When Te<sub>7</sub>O<sub>12</sub>F<sub>4</sub> [P1] is calculated with DFT-HSE06, the calculated energy gap is 4.35 eV. When GaPN<sub>2</sub> [Pc] is calculated with DFT-HSE06, the calculated energy gap is 3.27 eV. We ran DD-RSH-CAM with spin-orbit coupling on Rb<sub>2</sub>N<sub>3</sub>Br [I4/mmm] and found that its calculated energy gap is 7.69 eV. We ran DFT (LDA) on RhTe<sub>3</sub> [C2/m] and found that its calculated energy gap is 0.00 eV.